First-principles data

Al vacancy (V_Al) diffusion in cubic titanium trialuminide (path: the easiest) was studied in r²SCAN on a learned potential's paths, where its migration barrier equals 1.04 eV.
Interstitial Mg diffusion in tin(IV) oxide (SnO2) (rutile, q=+2) was studied in CCSD(T) embedded in RPA+ (remark: this method missed its lab check), where its migration barrier along [0 0 1] equals 0.29 eV.
Vacancy-mediated Sc diffusion on the Hf sublattice in hafnium dioxide (HfO2) (Pca21, no. 29) (polar orthorhombic, q=-5) was studied in HSE06 (remark: The guest and the vacancy have formal charges of one sign, so they may repel, and be kept together only by the definition; The r2SCAN search in 96 sites also met a path whose top is at only about 2.2 eV), where its migration barrier along [0 0 1] equals 2.74 eV and its max. ETS over solute jumps equals 1.69 eV.
Within r²SCAN, interstitial Fe diffusion in yttrium oxide fluoride (YOF) (rhombohedral, q=+1, unpaired electrons: 3) (remark: this method missed its lab check) is found to have a (0 0 1) in-plane migration barrier of 2.53 eV.
Interstitial Zn diffusion in carbon (C) (Fd-3m, no. 227) (diamond-cubic, q=+2) was studied in HSE06, where its 3D migration energy barrier Em equals 0.86 eV.
Interstitial In diffusion in hafnium zirconate (HfZrO4) (ordered ferroelectric, q=+3) was studied in RPA+ on r²SCAN's orbitals (remark: r2SCAN's barrier changed by +0.40 eV from the smaller supercell to the larger, so it may not be converged in the cell's size; this method missed its lab check), where its migration barrier along [1 0 0] equals 2.20 eV.
Within RPA+ on r²SCAN's orbitals, vacancy-mediated N diffusion on the O sublattice in zinc monoxide (ZnO) (q=+1) (remark: this method missed its lab check) is found to have a (0 0 1) in-plane migration barrier of 1.66 eV.
Within HSE06, Be migration by the vacancy mechanism in CaF2 (Fm-3m) (fluorite-type, on Ca's site, paired with a vacancy of Ca, charge -2) is found to have a 3D migration energy barrier Em of 1.65 eV and a max. ETS over solute jumps of 0.90 eV.
Within r²SCAN, In migration by the interstitial mechanism in BN (F-43m) (zinc-blende, charge +3) (remark: In r2SCAN a form with the displaced host atom further from the guest, or the host further rearranged, lies up to 0.3 eV below the lowest compact form) is found to have a 3D migration energy barrier Em of 4.78 eV.
Within r²SCAN, interstitial Ta diffusion in yttrium(III) fluoride (YF3) (Pnma, no. 62) (orthorhombic, q=+2, unpaired electrons: 1) is found to have a migration barrier along [0 1 0] of 1.49 eV and a three-dimensional diffusion barrier (upper limit) of 1.79 eV.
Interstitial Si diffusion in aluminium oxide (Al2O3) (corundum, q=0) was studied in CCSD(T) embedded in RPA+ (remark: this method missed its lab check), where its (0 0 1) in-plane migration barrier equals 2.16 eV.
Within RPA+ on HSE06's orbitals, Ca migration by the interstitial mechanism in SrTiO3 (tetragonal, charge +2) (remark: this method missed its lab check) is found to have an energy barrier for migration in three dimensions of 1.47 eV.
Vacancy-mediated Si diffusion on the Ga sublattice in gallium monoarsenide (GaAs) (q=-2) was studied in HSE06, where its 3D migration energy barrier Em equals 2.57 eV and its max. ETS over solute jumps equals 2.57 eV.
Ca vacancy (V_Ca) diffusion in calcia (CaO) (q=-2) was studied in r²SCAN (remark: not checked against measurements), where its migration energy for a single jump over the shortest distance (3.39 Å) equals 2.02 eV.
Within RPA+ on HSE06's orbitals, Y migration by the vacancy mechanism in TiO2 (rutile, on Ti's site, paired with a vacancy of Ti, charge -5) (remark: The guest and the vacancy have formal charges of one sign, so they may repel, and be kept together only by the definition; this method missed its lab check) is found to have a migration barrier along [0 0 1] of 2.25 eV.
N migration by the interstitial mechanism in Sc2O3 (Ia-3) (bixbyite, charge -3) was studied in HSE06 (remark: In r2SCAN a form with the displaced host atom further from the guest, or the host further rearranged, lies up to 0.3 eV below the lowest compact form), where its 3D migration energy barrier Em equals 2.27 eV.
Within HSE06, Mg migration by the vacancy mechanism in Y2O3 (bixbyite, on Y's site, paired with a vacancy of Y, charge -4) (remark: The guest and the vacancy have formal charges of one sign, so they may repel, and be kept together only by the definition; this method missed its lab check) is found to have an energy barrier for migration in three dimensions of 2.42 eV.
Interstitial N diffusion in molybdenum(IV) sulfide (MoS2) (P63/mmc, no. 194) (bulk 2H, q=0, unpaired electrons: 1) was studied in HSE06, where its energy barrier for migration within the (0 0 1) plane equals 2.30 eV.
Within r²SCAN, interstitial Ta diffusion in gallium monophosphide (GaP) (q=0, unpaired electrons: 1) (remark: The search reached its limit of time before it had tried every likely hop, so a lower path is likelier than usual; If the spin changes on the way, to 3 unpaired electrons, the barrier in r2SCAN could be as low as 1.66 eV; If the spin changes on the way, to 3 unpaired electrons, the barrier in HSE06 could be as low as 1.70 eV) is found to have a 3D migration energy barrier Em of 1.95 eV.
Vacancy-mediated Ge diffusion on the Si sublattice in carborundum (SiC) (F-43m, no. 216) (3C, q=0, unpaired electrons: 2) was studied in HSE06, where its 3D migration energy barrier Em equals 5.29 eV and its max. ETS over solute jumps equals 4.93 eV.
Within HSE06, F migration by the interstitial mechanism in Ga2O3 (C2/m) (β-phase, charge -1) is found to have a migration barrier along [0 1 0] of 0.54 eV.
Within HSE06, vacancy-mediated Y diffusion on the Al sublattice in aluminium nitride (AlN) (q=-3) (remark: this method missed its lab check) is found to have a (0 0 1) in-plane migration barrier of 2.88 eV.
Within r²SCAN, interstitial Pt diffusion in zinc monoselenide (ZnSe) (q=0) (remark: this method missed its lab check) is found to have an energy barrier for migration in three dimensions of 0.66 eV.
Within r²SCAN, interstitial S diffusion in yttrium aluminium garnet (Y3Al5O12) (Ia-3d, no. 230) (garnet, q=-2) (remark: r2SCAN's barrier changed by +0.52 eV from the smaller supercell to the larger, so it may not be converged in the cell's size; In r2SCAN a form with the displaced host atom further from the guest, or the host further rearranged, lies up to 0.4 eV below the lowest compact form) is found to have a migration barrier along [1 -1 -1] of 2.21 eV and a three-dimensional diffusion barrier (upper limit) of 2.36 eV.
Within r²SCAN, vacancy-mediated N diffusion on the As sublattice in As2GaIn (P-4m2, no. 115) (ordered zinc-blende, q=+1) is found to have a migration barrier along [1 0 0] of 2.48 eV, a max. ETS over solute jumps of 2.48 eV, an upper bound on the migration barrier in the (0 0 1) plane of 3.06 eV and a three-dimensional diffusion barrier (upper limit) of 3.27 eV.
Interstitial Ni diffusion in zinc(II) sulfide (ZnS) (zinc-blende, q=0) was studied in CCSD(T) embedded in RPA+ (remark: this method missed its lab check), where its energy barrier for migration in three dimensions equals 0.81 eV.
Within r²SCAN on a learned potential's paths, O migration by the vacancy mechanism in inverse spinel Zn2SnO4 (Imma) (charge: -2, path: the easiest) is found to have a migration barrier of 1.13 eV.
Interstitial Fe diffusion in beryllium monoxide (BeO) (P63mc, no. 186) (wurtzite, q=0, unpaired electrons: 2) was studied in r²SCAN, where its energy barrier for migration within the (0 0 1) plane equals 0.56 eV and its three-dimensional diffusion barrier (upper limit) equals 0.91 eV.
Within CCSD(T) embedded in RPA+, interstitial F diffusion in boron monoarsenide (BAs) (zinc-blende, q=-1) (remark: The region's orbitals weren't clearly set apart from the rest in both structures, so the two regions may not be alike; this method missed its lab check) is found to have an energy barrier for migration in three dimensions of 0.85 eV.
Within CCSD(T) embedded in RPA+, La vacancy (V_La) diffusion in lanthanum(III) oxide (La2O3) (hexagonal, q=-3) (remark: not checked against measurements) is found to have a migration energy for a single jump over the second-shortest distance (3.85 Å) of 1.74 eV.
Within r²SCAN, interstitial C diffusion in cobalt metal (Co) (P63/mmc, no. 194) (hcp) (remark: In r2SCAN this host's supercell distorts by itself, as its close-packed layers shift by about 0.02 Å into pairs, which gains about 0.3 eV) is found to have an energy barrier for migration within the (0 0 1) plane of 1.34 eV and a three-dimensional diffusion barrier (upper limit) of 1.70 eV.
Mn migration by the interstitial mechanism in GaSb (zinc-blende, charge +1, unpaired electrons: 4) was studied in RPA+ on r²SCAN's orbitals, where its energy barrier for migration in three dimensions equals 0.24 eV.